Computed values

Q: What does HSE06 give for N interstitial near the amorphous Al2O3/amorphous InGaZn4O7 interface (depth 1.7 Å in amorphous InGaZn4O7 measured from interface 1, bonds to 1 Al and 2 O in the +3 charge state and to 1 O and 3 Zn in the -1 state) (remark: one site in one model; one charge is only metastable; the glass itself may hold the carrier; not converged with the cell's size; its depth differs with its charge; this method missed its lab check)?
A: The transition level above valence band of amorphous InGaZn4O7 (+2/+1) is 2.77 eV, the transition level below conduction band of amorphous InGaZn4O7 (+2/+1) is -0.29 eV, the transition level above valence band of amorphous Al2O3 (+2/+1) is 2.57 eV, the transition level below conduction band of amorphous Al2O3 (+2/+1) is 2.87 eV, the transition level above valence band of amorphous InGaZn4O7 (+2/0) is 2.52 eV and the transition level below conduction band of amorphous InGaZn4O7 (+2/0) is -0.05 eV.

Q: What does HSE06 give for Ga_Hf near the a-HfO2/a-InGaZn4O7 interface (within a-HfO2, 6.0 Å beyond interface 2, first shell of 6 O) (remark: one site in one model; a metastable level; a charge may be bound only by the small cell; this method missed its lab check)?
A: The transition level above valence band of amorphous InGaZn4O7 (0/-1) is 1.31 eV, the transition level below conduction band of amorphous InGaZn4O7 (0/-1) is 1.16 eV, the transition level above valence band of amorphous HfO2 (0/-1) is 1.16 eV and the transition level below conduction band of amorphous HfO2 (0/-1) is 4.39 eV.